r²SCAN+rVV10 gives La3AlC (Pm-3m) a volume of 28.1 Å³ per atom.